Compound & Symmetry & Theory & Remark & Energy of mixing ΔE_mix (reference states: Al2Te2S3 and Al2Se2S3, both in space group C2/m) [meV atom⁻¹] \\
\hline
Al2TeSeS3 & Cm & HSE06+D3(BJ) & doubtful: the cell and its end members may not have kept one structure & -4.799 \\